Calculated properties

When Nb substituting for Zr in α-Zr (P63/mmc) (1 in 36) is calculated with DFT (PBEsol), the electronic density of states near the Fermi level (within about 0.4 eV) is 1.201 states/eV per atom.

We ran WC on dyscrasite (Ag3Sb) (Pmm2, No. 25) (-0.5% biaxial strain in the (001) plane) and found that its electronic density of states near the Fermi level (within about 0.4 eV) is 0.282 states/eV per atom.

When C substituting for N (site 1 of 2) in HfWN (P31m) (16.7% C) is calculated with DFT (r2SCAN), the electronic density of states near the Fermi level (within about 0.4 eV) is 0.280 states/eV per atom.

When rhombohedral NbSiC2 (R3m, No. 160) is calculated with DFT (r2SCAN), the electronic density of states near the Fermi level (within about 0.4 eV) is 0.383 states/eV per atom.

When Pt replacing Au in rhombohedral Mg5Au (R32, No. 155) (on 1 of 4 sublattice sites) is calculated with DFT (PBE) (remark: doubtful), the electronic density of states near the Fermi level (within about 0.4 eV) is 0.337 states/eV per atom.

We ran DFT (PBE) on an ultrathin sheet of Ti3Te2SSe3 and found that its electronic density of states near the Fermi level (within about 0.4 eV) is 0.405 states/eV per atom.

We ran DFT (PBE) on P replacing C (site 1 of 2) in trigonal W2C (P-31m, No. 162) (on 1 of 9 sublattice sites) and found that its electronic density of states near the Fermi level (within about 0.4 eV) is 0.592 states/eV per atom.

We ran LDA+SOC on orthorhombic ordered TaAs0.5P0.5 (Imm2, No. 44) (biaxially strained by -1% in the (001) plane (tetragonal {001})) and found that its electronic density of states near the Fermi level (within about 0.4 eV) is 0.205 states/eV per atom.

When tetragonal PtTl2 (I4/mcm, No. 140) is calculated with DFT-LDA, the electronic density of states near the Fermi level (within about 0.4 eV) is 0.430 states/eV per atom.

We ran revPBE on Cd replacing Au in rhombohedral PdAu (R-3m, No. 166) (in-plane biaxial strain of +0.8%, (0001) orientation (pseudocubic {111}), 1-in-16 substitution) and found that its electronic density of states near the Fermi level (within about 0.4 eV) is 0.575 states/eV per atom.

We ran DFT (PBEsol) on neutral Sn on the Ni site (site 2 of 2) in monoclinic AgCu3Ni2Sn2 (Pm, No. 6) (supercell of 32 atoms) and found that its electronic density of states near the Fermi level (within about 0.4 eV) is 0.374 states/eV per atom.

We ran DFT (r2SCAN) on a neutral Si vacancy defect (5-fold site) in tetragonal SrAuSi3 (I4mm, No. 107) (supercell of 25 atoms) and found that its electronic density of states near the Fermi level (within about 0.4 eV) is 0.253 states/eV per atom.

We ran DFT (r2SCAN) on Ge substituting for Sb (site 4 of 4) in BaCaSb4 (Pm) (1 in 16) and found that its electronic density of states near the Fermi level (within about 0.4 eV) is 0.208 states/eV per atom.

We ran DFT (PBE) on Si replacing P in trigonal ordered In0.5Ga0.5P0.5Sb0.5 (P3m1, No. 156) (+2% biaxial strain in the (0001) plane (indexed on the ordered cell), 25% Si doping) and found that its electronic density of states near the Fermi level (within about 0.4 eV) is 0.206 states/eV per atom.

When Ga replacing Ge (next to 6 Ge, 2 Ti and 4 W) in orthorhombic WTiGe2 (Pmm2, No. 25) (25% Ga doping) is calculated with DFT (PBEsol), the electronic density of states near the Fermi level (within about 0.4 eV) is 0.522 states/eV per atom.

We ran rev-vdW-DF2 on P replacing Si (site 3 of 5) in trigonal SnSi5 (P-3m1, No. 164) (2.5% P doping) and found that its electronic density of states near the Fermi level (within about 0.4 eV) is 0.114 states/eV per atom.

When Zr replacing Nb in orthorhombic TiNbSi4 (F222, No. 22) (on 1 of 6 sublattice sites) is calculated with vdW-DF-C09, the electronic density of states near the Fermi level (within about 0.4 eV) is 0.268 states/eV per atom.

We ran r2SCAN+rVV10 on neutral N on the C site in tetragonal ZrNbCN (P4/mmm, No. 123) (supercell of 32 atoms) and found that its electronic density of states near the Fermi level (within about 0.4 eV) is 0.365 states/eV per atom.

When Cd replacing Al (site 2 of 3) in orthorhombic Mg5Al3 (Amm2, No. 38) (on 1 of 24 sublattice sites) is calculated with DFT (PBE), the electronic density of states near the Fermi level (within about 0.4 eV) is 0.428 states/eV per atom.

We ran r2SCAN+SOC on a neutral Cu vacancy defect (next to 8 Al) in orthorhombic IrCu5Al6 (Pmmm, No. 47) (supercell of 24 atoms) and found that its electronic density of states near the Fermi level (within about 0.4 eV) is 0.224 states/eV per atom.

When tetragonal Mg4PbP2As2 (P4/mmm, No. 123) is calculated with DFT (PBE) (remark: doubtful), the electronic density of states near the Fermi level (within about 0.4 eV) is 0.479 states/eV per atom.

When Ta substituting for Ti in ZrTiCoSi2 (I-4m2) (11.1% Ta) is calculated with DFT (PBEsol), the electronic density of states near the Fermi level (within about 0.4 eV) is 0.859 states/eV per atom, the spin polarisation of the electronic states near the Fermi level is 17.64 %, the M_tot per cell is 9.243 Bohr magnetons and the maximum local spin moment is 0.758 Bohr magnetons.

When WMoTe4 (Pmn21) is calculated with r2SCAN+D3(BJ), the electronic density of states near the Fermi level (within about 0.4 eV) is 0.253 states/eV per atom.

When a neutral La vacancy defect in tetragonal SrLaCuO4 (I4mm, No. 107) (supercell of 35 atoms) is calculated with r2SCAN+D4, the electronic density of states near the Fermi level (within about 0.4 eV) is 0.228 states/eV per atom.

When rhombohedral Ti4C3N (R-3m, No. 166) is calculated with DFT (PBEsol), the electronic density of states near the Fermi level (within about 0.4 eV) is 0.219 states/eV per atom.

When monoclinic ZrAl3 (C2/m, No. 12) is calculated with LAK, the electronic density of states near the Fermi level (within about 0.4 eV) is 0.239 states/eV per atom.

We ran PBE+D3(BJ) on neutral S on the Se site in trigonal WZrS3Se (P3m1, No. 156) (supercell of 24 atoms) and found that its electronic density of states near the Fermi level (within about 0.4 eV) is 0.216 states/eV per atom.

We ran revTPSS on tetragonal Fe2As (P4/nmm, No. 129) and found that its electronic density of states near the Fermi level (within about 0.4 eV) is 0.896 states/eV per atom, its spin polarisation of the electronic states near the Fermi level is -49.12 % and its maximum local spin moment is 2.606 Bohr magnetons. As measured, it has an ordered moment of 2.05 μB (for Fe, 290 K, Fe II site).

We ran DFT (r2SCAN) on Co2NiSi6 (C2/m) and found that its electronic density of states near the Fermi level (within about 0.4 eV) is 0.235 states/eV per atom.

We ran DFT-LDA on neutral B at an interstitial site in trigonal HfZrTiN3 (P3m1, No. 156) (supercell of 24 atoms) and found that its electronic density of states near the Fermi level (within about 0.4 eV) is 0.335 states/eV per atom.

When a neutral Cu vacancy defect (4-fold site) in tetragonal LuBa2Cu3O6 (P4/mmm, No. 123) (supercell of 48 atoms) is calculated with r2SCAN+rVV10, the electronic density of states near the Fermi level (within about 0.4 eV) is 0.416 states/eV per atom.

We ran DFT (PBE) on WTiN2 (P-3m1) and found that its electronic density of states near the Fermi level (within about 0.4 eV) is 0.282 states/eV per atom.